Computed values

DFT-PBEsol gives Mn6Rh5Pd in Cmmm a unit-cell parameter a of 4.248 Å, a lattice parameter b of 12.73 Å, a lattice constant c of 6.007 Å, a crystallographic density Dx of 9.717 g cm⁻³, a mean NN distance of 2.588 Å and a shortest interatomic distance of 2.578 Å. r2SCAN+SOC gives ScHfPd4Ga2 in #187 an electronic density of states near the Fermi level (within about 0.4 eV) of 0.511 states/eV per atom.